When the ligand transfer F* + AlCl2(CH3) → Cl* + AlFCl(CH3), which hands Cl to a top Sc atom (originally bonded to 5 F) on fivefold site on the (100) surface of ScF3 (cell area 1.62 nm²) is calculated with r2SCAN+rVV10, the equilibrium length of the newly formed Cl-Sc bond in the optimized product structure is 2.66 Å.